NbW₃Mo₂ [Imma] by DFT (r2SCAN) -> bulk modulus 279 GPa
Nb₂BN [Cmcm] by DFT (PBEsol) -> formation energy -1.07 eV per atom
TlAsO₂ [Cc] by r²SCAN+rVV10 -> density 7.05 g/cm³, energy above competing phases -11 meV/atom, cohesive energy 3.95 eV/atom
Sr₃BiO [Pm-3m] by r²SCAN+rVV10 -> shear modulus 24 GPa, Young's modulus 62 GPa